Calculated properties

| formula | space group | case | method | remark | result |
|---|---|---|---|---|---|
| CGe13Si2 | P3m1 | +1% biaxial strain in the (0001) plane | DFT-r2SCAN | - | volume per atom 21.5 Å³ per atom |
| tetragonal LiZn2AlO4 | I-42m | - | MACE-MPA-0 (machine-learned potential) | - | elastic modulus C44 83.16 GPa; Voigt-Reuss-Hill Poisson ratio ν_VRH 0.310; polycrystalline longitudinal sound velocity 6.602 km/s; transverse sound velocity vt of the polycrystalline aggregate 3.465 km/s; Debye temperature ΘD from the average sound velocity 511.9 K |
| rhombohedral CdSc2SnO6 | R3 | - | DFT-PBEsol | - | calculated lowest direct band-gap energy E_dir 2.654 eV |
| monoclinic Co4AsP3Te4 | Cm | - | TASK | - | calculated band gap 0.00 eV |
| hexagonal LiTaSe2 | P63/mmc | on the lattice of LiTaS2 | optB88-vdW | without LO-TO splitting | highest optical phonon frequency at Γ 487 1/cm |
| rhombohedral GaAl3BP5 | R3m | - | GW (G0W0 from PBEsol) | - | calculated lowest direct band-gap energy E_dir 1.781 eV |
| tetragonal CoCuAl2 | I4/mmm | +1% uniaxial strain along [110] | DFT-r2SCAN | - | N(E) within ~0.2 eV of EF 0.467 states/eV per atom; ΔE vs. the undeformed cell 0.482 meV atom⁻¹; uniaxial normal stress (compression negative) 1.238 GPa |
| orthorhombic AlNbO4 | P21212 | - | DFT-PBEsol | - | lattice parameter a 4.492 Å; b lattice parameter 4.936 Å; cell length c 5.488 Å; D_calc 5.019 g/cm³; mean NN distance 1.917 Å; distance from aluminum to the closest atom in its first coordination shell 1.873 Å |